Computed values

When a neutral Se self-interstitial (Se$_{\mathrm{i}}$) in rhombohedral Sn$_{2}$SeTe (space group R$\bar{3}$m) (28-site supercell) is calculated with DFT (PBEsol), the max. displacement of host atoms is 1.173 Å. When a neutral Co self-interstitial (Co$_{\mathrm{i}}$) in thiospinel ZnCo$_{2}$S$_{4}$ (28-site supercell) is calculated with DFT (PBEsol), the max. displacement of host atoms is 0.323 Å. We ran DFT (PBEsol) on a neutral Te interstitial in NaSbTe2 (space group R-3m) (28-atom cell) and found that its max. displacement of host atoms is 1.135 Å. We ran DFT (PBEsol) on a neutral O monovacancy (V$_{\mathrm{O}}$) (2-fold site) in rhombohedral NaH$_{6}$Al$_{3}$Se$_{2}$O$_{14}$ (space group R$\bar{3}$m) (26-site supercell) and found that its max. displacement of host atoms is 0.282 Å. We ran DFT (PBEsol) on neutral H in an interstitial position (H$_{\mathrm{i}}$) in rhombohedral SnSi$_{4}$C$_{5}$ (space group R3m) (40-site supercell) and found that its max. displacement of host atoms is 0.268 Å. We ran DFT (PBE) on a neutral B interstitial in AlB2-type ZrB2 (space group P6/mmm) (24-atom cell) and found that its max. displacement of host atoms is 0.705 Å. We ran r2SCAN meta-GGA on a neutral P self-interstitial (P$_{\mathrm{i}}$) in trigonal GaAl$_{5}$P$_{3}$As$_{3}$ (space group P3m1) (48-site supercell) and found that its max. displacement of host atoms is 1.105 Å. We ran DFT (PBE) on a neutral As self-interstitial (As$_{\mathrm{i}}$) in tetragonal In$_{5}$As$_{4}$Sb (space group I$\bar{4}$) (30-site supercell) and found that its max. displacement of host atoms is 0.908 Å. When a neutral Al monovacancy (V$_{\mathrm{Al}}$) (site 4 of 4) in trigonal In$_{2}$Al$_{4}$N$_{5}$P (space group P3m1) (36-site supercell) is calculated with DFT (PBEsol), the max. displacement of host atoms is 0.737 Å. When a neutral Si monovacancy (V$_{\mathrm{Si}}$) in B20 cobalt monosilicide (space group P2$_{1}$3) (32-site supercell) is calculated with DFT (PBE), the max. displacement of host atoms is 0.087 Å. We ran DFT (PBE) on neutral N in an interstitial position (N$_{\mathrm{i}}$) in B2 TiRu (32-site supercell) and found that its max. displacement of host atoms is 0.377 Å. When a neutral Li interstitial in NiSi3P4 (space group I-42m) (32-atom cell) is calculated with DFT-LDA, the max. displacement of host atoms is 0.108 Å. We ran DFT (PBE) on neutral H in an interstitial position (H$_{\mathrm{i}}$) in tetragonal In$_{2}$AlP$_{2}$Sb (space group I4mm) (30-site supercell) and found that its max. displacement of host atoms is 1.850 Å. When a neutral Ba interstitial in Ba2As2Se5 (space group P21) (36-atom cell) is calculated with DFT (PBE), the max. displacement of host atoms is 0.605 Å. We ran DFT (PBE) on a neutral Si monovacancy (V$_{\mathrm{Si}}$) (4-fold site) in orthorhombic Si$_{2}$CGe (space group Pmn2$_{1}$) (32-site supercell) and found that its max. displacement of host atoms is 0.725 Å. We ran DFT (PBEsol) on a neutral O interstitial in α-cristobalite SiO2 (space group P41212) (24-atom cell) and found that its max. displacement of host atoms is 0.637 Å.